Calculated properties

formula & symmetry & case & theory & remark & E_form [eV per atom] \\
\hline
BaSrCu2Ge4 & Amm2 & superlattice period 1 + 1 & DFT (r2SCAN) & - & -0.4 \\
HfRuGe & Pnma & - & optB86b-vdW & doubtful: it includes the strain energy of another functional's geometry & -0.7 \\
Rh2AlIn & P-3m1 & 3 + 3 superlattice & DFT (PBEsol) & - & -0.7 \\
Sr2Mg2BiSb & P4/nmm & 2 + 2 superlattice & DFT (r2SCAN) & - & -0.8 \\
Mo3W3Si2 & R32 & superlattice period 1 + 1 & DFT (r2SCAN) & - & -0.2 \\
CaCu2O3 & Pmmn & - & DFT (LDA) & doubtful: it includes the strain energy of another functional's geometry & -1.6 \\
MnFeCo2Ge2 & Pmc21 & superlattice period 1 + 1 & DFT (r2SCAN) & - & -0.1 \\
BaAuAs & P63/mmc & - & optPBE-vdW & - & -1.0 \\